Calculated properties

Calculations on CH3OH* dissociation to CH2OH* and H* on the PhEt-covered Ru(0001) surface (1.3 PhEt/nm²) (1.59 nm² cell, PhEt: ethylbenzene) with RPBE//rev-vdW-DF2 yield an activation barrier from the adsorbed reactant of 1.15 eV and a reverse activation barrier from the separately adsorbed products of 1.01 eV.